Tl₃Bi₂NpTe₆ (space group C2/m, #12) by r²SCAN+rVV10 → ΔE to next VB (same spin) 0.32 eV
CaYIrO6 (space group P-31c) by DFT-r2SCAN → Ir–O nearest-neighbor distance 1.90 Å, Y–O nearest-neighbor distance 2.24 Å, Ca–O nearest-neighbor distance 2.37 Å
Pd2PtGa (space group P4/mmm) by DFT-r2SCAN → average QTAIM atomic volume of Pd 15.0 Å3, average QTAIM atomic volume of Pt 17.8 Å3, average QTAIM atomic volume of Ga 11.2 Å3
TlInPaBr₆ (space group P3̄1c, #163) by r²SCAN+rVV10 → electron mass m* in the basal (ab) plane 26 mₑ, electron m* (∥ c) 28 mₑ